Computed values

FeMoV2 (Fm-3m) / DFT-PBEsol / Poisson's ratio (Hill average): 0.296 / longitudinal speed of sound in a polycrystal: 6.963 km/s / transverse speed of sound in a polycrystal: 3.745 km/s / elastic Debye temperature: 534.7 K
SnCuMn (Pnma) / DFT-PBEsol / Poisson's ratio (Hill average): 0.343 / longitudinal speed of sound in a polycrystal: 4.246 km/s / transverse speed of sound in a polycrystal: 2.078 km/s / elastic Debye temperature: 279.0 K
LaCdIn5 (P4/mmm) / optB88-vdW / Poisson's ratio (Hill average): 0.358 / longitudinal speed of sound in a polycrystal: 2.940 km/s / transverse speed of sound in a polycrystal: 1.383 km/s / elastic Debye temperature: 151.9 K
ordered Sn0.5Ge0.5O2 (I-4) / DFT-HSE06 (remark: doubtful: two programs disagree under PBEsol) / Poisson's ratio (Hill average): 0.252